crystal  space group  case  method  surface energy [J/m2]
Co3 Fe1 Ga2  P4/mmm  (102) facet  r2SCAN meta-GGA  2.09
Cd1 Cu2 S1 Se3 Si1  Pmn2₁  (010) facet  r²SCAN+rVV10  0.33